Computed values

| compound | space group | system | method | remark | result |
|---|---|---|---|---|---|
| Au6GaAlF12 | R-3m, rhombohedral | - | SevenNet-l3i5 (machine-learned potential) | doubtful: it relaxed to a cell whose proportions differ from the given one's by over 8% | enthalpy of formation -1.40 eV/atom |
| Li2BiAsF12 | P-1 | -0.8% biaxial strain in the (001) plane | B3LYP | - | calculated VBM–CBM gap 5.06 eV |
| HZO | P-4m2, tetragonal | +0.8% uniaxial strain along [001] | SevenNet-0 (machine-learned potential) | - | atomic volume 11.6 Å³/atom |
| Fe2CoPt3Ni2 | Pmm2 | - | SCAN | - | net magnetic moment μ 1.42 μB per atom |
| PbSrTi2O6 | P4mm, tetragonal | +3% uniaxial strain along [110] | GGA-PBEsol | - | total energy per atom referenced to zero strain 8.079 meV per atom; σ (uniaxial, tension positive) 7.359 GPa |
| hafnium dioxide | - | 2D form | GGA-PBEsol | - | lowest q = 0 optical phonon frequency ν_opt (minus sign if imaginary) 301.1 cm^-1 |
| vanadium(III) bromide | - | 2D form, +0.5% biaxial strain in its plane | GGA-PBE | - | largest local spin magnetic moment μ_spin 1.827 μ_B |
| GdReO4Cl | P-1, triclinic | - | PBE+U | - | net magnetic moment μ 1.14 μB per atom |